DFT results

We ran LAK on r²SCAN geometries on an O atom (bonded to 2 Ga and 2 Zn; 3.61 Å from the defect) at interstitial H (charge -1; as a hydroxyl; nearest metals Ga at 2.3 Å, Ga at 2.4 Å, Ga at 2.7 Å, Zn at 2.7 Å and Zn at 2.7 Å) in amorphous-phase InGaZnO4 (remark: such values missed their lab check; a learned potential made the glass; the structure isn't a minimum in HSE06; it may ionize in a larger cell; metals trap two of the electrons, and in HSE06 such forms are almost never as stable as charge +1; includes a lasting rearrangement of the glass; the sign means little, as η is near 1) and found that its C_Q (e²qQ/h) of ¹⁷O is -3.08 MHz.
When an O atom (bonded to 1 In and 2 Zn; 3.65 Å from the defect) at an O vacancy holding one H (charge -1; as H on metal; the missing O was bonded to 3 In and 1 Zn; nearest metals In at 2.2 Å, In at 2.2 Å, Zn at 2.3 Å, In at 2.3 Å and Ga at 3.2 Å) in amorphous multicomponent oxide with In, Ga and Zn cations in a mole ratio of 4:2:3 is calculated with r²SCAN (remark: such values missed their lab check; a learned potential made the glass; it may ionize in a larger cell; metals trap two of the electrons, and in HSE06 such forms are almost never as stable as charge +1), the C_Q (e²qQ/h) of ¹⁷O is 4.07 MHz and the electric field gradient asymmetry parameter is 0.76.
When an O atom (bonded to 1 In and 3 Zn at 1.97 to 2.19 Å) (the lower in coupling of 2 such) in amorphous multicomponent oxide with In, Ga and Zn cations in a mole ratio of 1:1:4 (pristine, quenched model 2) is calculated with LAK on r²SCAN geometries (remark: such values missed their lab check; a learned potential made the glass), the C_Q (e²qQ/h) of ¹⁷O is -2.55 MHz.
When an O atom (bonded to 3 In and 1 Ga at 1.84 to 2.61 Å) in amorphous In-Ga-Zn oxide (In:Ga:Zn = 2:1:1) (defect-free, quenched sample 3) is calculated with r²SCAN with semicore states (remark: such values missed their lab check; a learned potential made the glass), the C_Q (e²qQ/h) of ¹⁷O is 4.83 MHz.
We ran HSE06 on r²SCAN geometries on an O atom (bonded to 2 In and 1 Ga; 2.68 Å from the defect) at interstitial H (charge -1; as H on metal; nearest metals Ga at 1.5 Å, In at 3.0 Å, In at 3.0 Å, Ga at 3.1 Å and Ga at 3.2 Å) in amorphous InGaO_x (In/Ga = 1/2) (remark: such values missed their lab check; a learned potential made the glass; usually not the lowest form at this charge) and found that its C_Q (e²qQ/h) of ¹⁷O is 5.75 MHz.